Simulation summary

1. tetragonal CoSrSi (P4/nmm): r²SCAN+rVV10 atomic volume 22.5 Å³ per atom
2. trigonal Nb₂Ta₂CN (P3̄m1): DFT (r2SCAN) ab-plane electron-phonon resistivity at 300 K 21.28 micro-ohm cm, phonon-limited resistivity along the c axis at 300 K 15.14 micro-ohm cm, EPC constant λ 0.455, electronic MFP λ_e (T = 300 K) 6.882 nm
3. tetragonal NiV₂Si (P4/mmm): SevenNet-l3i5 (machine-learned potential) atomic volume 12.2 Å³ per atom
4. monoclinic La₅Si₂O₁₂ (C2/m): BEEF-vdW (remark: doubtful: it includes the strain energy of another functional's geometry) heat of formation -3.14 eV atom⁻¹
5. trigonal Si₃Ge₂Sn (P3m1), uniaxial [0001] strain of -1.6%: PBEsol+SOC density of states within about 0.2 eV of the Fermi energy 0.080 states/eV per atom
6. tetragonal Li₂KSbS₄ (I4̄2m), applied [110]–[001] shear of +3%: DFT (PBEsol) (remark: without LO-TO splitting) maximum zone-center phonon frequency (no LO-TO splitting) 374 cm^-1
7. tetragonal Cu₄Cd (I4/m): DFT (PBEsol) atomic volume 12.9 Å³ per atom
8. Ca2PdSe (R-3m): mTASK CBM effective mass 0.17 m_0
9. hexagonal MnCo₄Fe (P6/mmm), uniaxial [0001] strain of +2.4%: DFT (PBEsol) (remark: doubtful) magnetization M 0.67 μB/atom
10. Cs6OTeS (P3m1): PBEsol+D3(BJ) atomic volume 35.6 Å³ per atom
11. rhombohedral TiLu₂MgO₆ (R3̄): DFT (r2SCAN) (remark: without LO-TO splitting) maximum zone-center phonon frequency (no LO-TO splitting) 725 cm^-1
12. tetragonal Pt₂Sc₃Mg (P4/mmm): hybrid DFT (HSE06) atomic volume 19.3 Å³ per atom
13. double perovskite TaScBa₂O₆: DFT (r2SCAN) atomic volume 14.0 Å³ per atom
14. tetragonal PbCaF₄ (P4/mmm): PET-MAD-S 1.6 (machine-learned potential) atomic volume 15.4 Å³ per atom
15. orthorhombic NbHf₃CN₃ (Immm): DFT (r2SCAN) atomic volume 11.6 Å³ per atom
16. K2CaZrS4 (P2/m): DFT (PBEsol) transverse wave speed c_T in a polycrystalline solid 3.172 km/s, Debye temperature from elastic constants 362.8 K